We ran HSE06 ΔSCF on r²SCAN+rVV10 geometries on an O atom (in C10H24N3O3W; bonded to H and O; accepting 2 H bonds from O, donating an H bond to O) of the adsorbed product of the step O-W(NtBu)2(NMe2)* + O3 → O-W(NtBu)2(NMeCH2-OOOH)* (earlier: W(NtBu)2(NMe2)2 binds at O-H and loses NMe2 as HNMe2) on α-cristobalite SiO₂ (101) with silanol number αOH = 4.9 nm⁻² (single silanols) (adsorption density 0.61 nm⁻²) (remark: not checked against measurements; the product may have lower forms; less sure, as electrons probably drifted into a level that the hole pulls down) and found that its BE(O 1s) − BE(O 1s, O bonded to O in O₃ gas) is -2.34 eV.
We ran HSE06 ΔSCF on r²SCAN+rVV10 geometries on an S atom (in F3S; bonded to 3 F, and to O of the surface) of reacted SF4 (split into F3S (on O) and F (on Al)) on bare α-Al₂O₃ (0001) substrate (adsorption density 0.73 nm⁻²) (remark: not checked against measurements; other products may be lower; less sure, as electrons probably drifted into a level that the hole pulls down) and found that its S 2p3/2 CLS relative to S coordinated to 4 F in an isolated SF₄ molecule is -2.22 eV.